{"compound": "r-boron monosulfide", "space_group": "No. 166", "method": "rev-vdW-DF2", "theoretical Eg (direct) [eV]": 3.159}